Calculated properties

## monazite-type SrCrO4
DFT-PBE results
calculated lowest direct bandgap: 2.719 eV